r2SCAN predicts that Co7In [Fm-3m] (at 5 GPa) has a density of states within about 0.2 eV of the Fermi level of 0.787 states/eV per atom, a spin polarisation near the Fermi level of -66.63 % and a largest spin moment on one atom of 1.938 μB.